With HSE06, we obtain for Co substituting for Ca in orthorhombic CaTiO3 in Pnma (1 in 8) (remark: doubtful: it includes the strain energy of another functional's geometry) a ΔE_sub of 4.2 eV.